Calculated properties

compound  symmetry  system  theory  magnetic moment [μ_B/atom]
(110)-oriented ZrMoO4 surface  #141  film thickness 3.5 Å  HSE  0.33